At the r2SCAN+rVV10 level, KLaCo3Ge3 (space group P4/nmm, no. 129) shows a volume of 21 Å3/atom.

According to derived from the study of a defect (r2SCAN, against HSE06's band edges), and from the study of self-trapping (r2SCAN, with the carrier's self-interaction removed), interstitial hydrogen (H_i) in LiGaZrSn2Ta2O13 (space group C2221, no. 20) has an energy change on substituting a proton for a hole of -1.67 eV.

According to r²SCAN, zinc-blende AlN has a calculated band gap of 3.9 eV. Experiment gives it a band gap of 5.4 eV (zincblende, 298 K).

At the r2SCAN+rVV10 level, the (01-114) surface of Ra4BaO5 (space group R-3m) shows a semilocal IP of 3.15 eV and an electron affinity χ from a semilocal functional of 0.37 eV.